[GGA-PBEsol] Sc6CuP2 (space group P-62m): transverse acoustic velocity vT in polycrystalline form = 3.495 km/s, elastic Debye temperature θD = 438.5 K
[LDA+SOC] PdIn (space group Pm-3m): near-Fermi-level density of states (DOS, window half-width ≈ 0.2 eV) = 0.339 states/eV per atom, mean Fermi speed = 10.16 10⁵ m/s
[PBEsol+D3(BJ)] RbZnInBr6 (space group P312): hole effective mass (harmonic mean over directions) = 1.449 m_e
[GGA-PBEsol] Ga2AlAsSe2S (space group Cm): hole effective mass (harmonic mean over directions) = 0.610 m_e, G_VRH = 24.81 GPa, VRH Young's modulus = 61.34 GPa, maximum zone-centre vibrational frequency of the computational cell = 486.3 cm-1, mixing energy relative to Ga2AlAsSe3 and Ga2AlAsS3 in the Cm structure = -6.931 meV per atom, isotropic Poisson ratio (VRH) = 0.236
[optPBE-vdW] Sc2RhSn (space group P4/mmm): formation energy = -0.8 eV atom⁻¹
[RPA@r2SCAN] WCo (space group Pmma) (remark: doubtful: it includes the strain energy of another functional's geometry): formation energy = 0.1 eV atom⁻¹
[LDA] MnIn (space group Pm-3m) (remark: not the ground state): magnetic moment per atom = 1.4 Bohr magnetons per atom
[GGA-PBEsol] Nb2Ru (space group I4/mmm): K0 = 233 GPa